We ran ωB97X-D3(BJ) on gaseous TiBr3⁻ (triplet, anion of: titanium tribromide) and found that its shortest Ti–Br bond length (central atom to ligand) is 2.479 Å, its longest Ti(center)–Br(ligand) distance is 2.496 Å, its narrowest Br–Ti–Br angle is 112 ° and its largest angle subtended at Ti by two Br atoms is 124 °.